Calculated properties

Formula  Space group  System  Functional  Remark  Result
the aqueous cleavage of the Si-N bond of Si(NH2)(OH)2-NH2 (a cluster model of silicon nitride) by water (helped by NH3)  -  3 further explicit waters, etchant at 1 mol/L, associative path  LC-ωPBE-D3(BJ)/SMD//B3LYP-D4  this method missed its lab check; in ωB97M-V/SMD it lies below a neighboring minimum, so is no barrier from that side  Gibbs free energy of the second transition state (H transfer) relative to the separated reactants at 25 °C 10.0 kJ/mol
a-HfSiO₄  -  reaction Hf-O + HBr → Hf-Br + H-O of one molecule with one Hf-O bond, at one 2.11 Å bond picked as typical, with the attacked Hf bonded to 6 O, and the leaving O to 1 Si and 2 Hf at angles of 92° and 135° to the bond, before the molecule comes  r2SCAN+rVV10  a learned potential made the glass  Bader effective charge of the Hf being attacked 2.69 e; q_Bader(leaving O) -1.49 e
GaAlAs2 (P-4m2) with Cd on 3.12% of the Ga sites (3.4×10²⁰ cm⁻³)  -  ordered alloy, periodic array of neutral dopants, at the undoped r2SCAN lattice, no spin-orbit coupling  LAK on r2SCAN geometries  the same calculation in HSE06 missed its lab check  optical mass for E ∥ c in the rigid-band model of the undoped crystal at matched hole density 0.482 m₀; rigid-band in-plane (⊥ c) optical effective mass of the undoped host at the same hole density 0.484 m₀
gallium vacancy near the heterointerface of pseudomorphic In₀.₅Ga₀.₅As grown on InP(001)  -  8.1 Å into the In0.5Ga0.5As from interface 1, at a site bonded to 4 As  HISS  one site in one model; the defect moves or rebonds away from this site; not converged with the cell's size; the same calculation in HSE06 missed its lab check  Fermi level position above the In₀.₅Ga₀.₅As VBM where the stable charge state changes between +1 and -3 0.71 eV
step from cyclo[CCH(O)CH₂CH₂CCHCH₂CH₂]* and O* (initial state) to cyclo[CCCH₂CH₂CCH(O)CH₂CH₂]* and OH* (final state) on the Ir(100) facet  -  -  harmonic transition-state theory on optB88-vdW//rev-vdW-DF2  the same calculation in rev-vdW-DF2 missed its lab check on barriers  log10 of the forward rate constant in s⁻¹ at 200 °C, per site at unit coverages 1.2; log10 of the forward rate constant in s⁻¹ at 300 °C, per site at unit coverages 3.2; log10 of the forward rate constant in s⁻¹ at 400 °C, per site at unit coverages 4.6; base-10 logarithm of the per-site reverse rate constant in s⁻¹ at 300 °C and unit coverages -0.6
clean InP(110)  -  N atom (in NH2; bonded to 2 H, and to In of the surface) of the adsorbed product of the step NH3 → NH2* + H* (NH3 dissociates at a bond to H), coverage 0.68 per nm²  r2SCAN+rVV10  the product may have lower forms  interatomic distance between bonded N and H atoms 1.02 Å; interatomic distance of the N-In bond (adsorbate to substrate) 2.07 Å; vertical position with respect to the top non-H surface atom prior to adsorption 1.6 Å
alpha-cristobalite SiO₂ (101) surface carrying 4.9 × 10¹⁴ single silanols/cm²  -  band of the bend of OH bonded to Hf and Si (one mode per cell) at the reacting site after the step O-HfCl3* + H2 → O-HfHCl2* + HCl (earlier: HfCl4 binds at O-H and loses Cl as HCl), 1.6 nm² cell  rev-vdW-DF2  not checked against measurements; the product may have lower forms  integrated IR absorption intensity per cell, polarised along the surface normal 110 km/mol
wurtzite Al₀.₆₇Sc₀.₃₃N(0001) film sandwiched between two Mo(110) electrodes under short-circuit boundary conditions  -  8 cation planes thick, ordered alloy with zigzag chains of the rarer cation, bcc Mo strained to fit the film, single domain, with 1/3 F added for each outermost cation at its top interface  TASK on r2SCAN+rVV10 geometries  not checked against measurements; an interface reacted; such voltages were far off in lab checks, mostly with the wrong sign  top-minus-bottom electron barrier asymmetry at D = 0, expressed as a voltage 0.04 V
fluorinated α-Al2O3(0001), with 15.3 F per nm²  -  ligand transfer F* + SnCl4 → Cl* + SnFCl3, which hands Cl to a top Al atom (originally bonded to 3 O and 3 F), 1.37 nm² cell  RPBE//r2SCAN+rVV10  r2SCAN+rVV10 missed its lab check on barriers; a lower path may exist; a surface atom is also pulled from its site  ΔE‡ relative to the adsorbed state 2.20 eV; TS energy relative to separated reactants 2.40 eV; reverse barrier from an intermediate 0.39 eV
cubic niobium metal (Nb)  Im-3m, no. 229  O–vacancy complex (Oᵢ–V_Nb)  RPBE  not checked against measurements  defect formation energy relative to the lowest-energy O site 1.88 eV
amorphous In-Ga-Zn oxide (In:Ga:Zn = 2:1:3)  -  O atom (neighbours Ga at 1.82 Å (which has 4 O), Zn at 1.90 Å (4 O), In at 2.21 Å (6 O), In at 2.63 Å (6 O)), defect-free, quenched sample 3  HSE06 ΔSCF on r2SCAN geometries  not checked against measurements; a learned potential made the glass  O 1s core-level binding energy shift relative to the O average in the defect-free film 0.25 eV
Br-loss step SiBr₃Cl* → SiBr₂Cl* + Br* on the ScSi(010) slab (Sc/Si-terminated, bulk cell edges c < a < b)  -  -  optB88-vdW//rev-vdW-DF2  not checked against measurements  reaction energy relative to isolated adsorbed species, without coadsorbate interactions -1.35 eV
orthorhombic hafnium dioxide (HfO₂)  Pca2₁, no. 29  vacancy–H complex (V_O–Hᵢ), charge -3, at a 3-fold site of O, C1 symmetry, local vibrational mode: the 2nd highest of 3  HSE06 at r2SCAN's lattice  the structure may be metastable in r2SCAN  harmonic vibrational wavenumber 1206 cm^-1
F_O in amorphous In-Ga-Zn-O (In:Ga:Zn = 3:1:2)  -  mean over sites  HSE06 hybrid DFT  a learned potential made the glass; not checked against measurements; the sites that gave a value needn't be typical; some of the neutral vacancies are shallow in r2SCAN, and may ionise in a larger cell  Fermi level, counted upwards from the conduction band minimum, at which the ion takes two electrons and parts into a neutral O vacancy and a distant ion (charge +1) 0.60 eV
SiH₂CH₃(ads) on (Co,Si)-terminated CoSi(100) with Cl preadsorbed at 8.5 nm⁻²  -  1.17 nm² cell  optB88-vdW//rev-vdW-DF2  the same calculation in rev-vdW-DF2 missed its lab check on clean surfaces; the surface itself rearranges; the layer rearranges into a higher form than its reference, and a lower one may exist  formation energy w.r.t. CH₄(g) + SiH₄(g) + H₂(g) 0.51 eV; adsorption energy difference from the bare surface (positive if weaker) 1.37 eV
H stripping from AlH₃(N(CH₃)₃)* to AlH₂(N(CH₃)₃)* + H* on Ru(0001) precovered with 9.8 O per nm²  -  1.02 nm² cell  harmonic transition-state theory on r2SCAN+rVV10//rev-vdW-DF2  the same calculation in rev-vdW-DF2 missed its lab check on clean surfaces' barriers; the layer rearranges into a higher form than its reference, and a lower one may exist; any barrier to entering the layer is left out; may be too fast, as any rise to the separated fragments isn't counted  log10 of the reactive sticking coefficient at 300 °C, neglecting site blocking by the layer 0.0
Si dangling bond (backed by two Si and one Ge) with added F near the interface of SiO2 on Si0.5Ge0.5(001) strained to Si  -  0.8 Å into the Si0.5Ge0.5 from interface 2  HSE06 hybrid DFT  one site in one model; the site was built around H, so may be tight; a lower structure may be missing; not checked against measurements  passivation energy ΔE_pass w.r.t. molecular F₂ at E_F − E_VBM = E_g/2 in Si₀.₅Ge₀.₅ (< 0 if exothermic) -4.73 eV; defect passivation reaction energy from HF evolving 1/2 H₂, exothermic negative, E_F at midgap of Si₀.₅Ge₀.₅ -1.82 eV
ML WSe₂  -  recoil ejection of Se from the surface, kick 50° from the outward normal at a random open azimuth to the Se atom, which has 3 Se-W bonds to the surface and is outermost, 1.51 nm² cell at 0 K  r2SCAN meta-GGA  -  ⟨d(Se-W)⟩ to the surface before the kick 2.53 Å; Bader effective charge of the struck selenium atom before momentum transfer -0.50 e; pre-recoil average Bader net charge of the tungsten atoms bonded to it 0.99 e
Ge(111) with H termination away from the reaction site  -  reaction CH3* + H* → CH4(g) (recombinative desorption) at two neighbouring top atoms (Ge-CH3 and Sn-H), 1.25 nm² cell  r2SCAN+rVV10  -  ZPE correction to E_a -0.09 eV; zero-point energy correction to the reaction energy to the separated products 0.04 eV
amorphous In-Ga-Zn-O (In:Ga:Zn = 1:3:6)  -  O atom (bonded to 1 In and 2 Zn; 2.98 Å from the defect) at interstitial H (charge -1; as H on metal; nearest metals Zn at 1.7 Å, Zn at 1.7 Å, Zn at 3.1 Å, Zn at 3.1 Å and Zn at 3.3 Å)  r2SCAN meta-GGA  such values missed their lab check; a learned potential made the glass; usually not the lowest form at this charge  ¹⁷O QCC (C_Q) 4.31 MHz; quadrupolar asymmetry 0.45
the reaction Ti(CH3CH(CH3)OH)(NH2)* → Ti(NH2)* + CH3CH(CH3)OH* on N/Ti-terminated TiN(100)  -  -  optB88-vdW//rev-vdW-DF2  the same calculation in rev-vdW-DF2 missed its lab check; only an estimate, as no saddle converged  forward activation barrier from the adsorbed reactant 0.50 eV
monoclinic zirconium oxide  -  Cl–F complex (Cl_O–Fᵢ), charge -1, spin 1/2, on the O site with 3 Zr at a mean 2.09 Å, about C1 symmetry  PBEsol on HSE06 geometries  -  sum of Cl atomic spin populations 0.01 electrons; sum of F atomic spin populations 0.01 electrons; sum of O atomic spin populations 0.29 electrons; sum of Zr atomic spin populations 0.69 electrons
one C atom on free-standing graphene with a trivacancy  -  -  RPBE-D3(0) on r2SCAN+rVV10 geometries  barely checked against measurements  energy released on binding the free atom at its most stable site 10.62 eV; ΔE vs a pristine-sheet adatom (deepest site) -9.48 eV
gaseous MoCp(OMe)2  -  name: (cyclopentadienyl)dimethoxomolybdenum  binary-encounter-Bethe (BEB) theory on Hartree-Fock orbitals with an ωB97M-V threshold  not checked against measurements; its ionization threshold is unsure  total electron-impact ionization cross section at 8 eV 0.247 Å²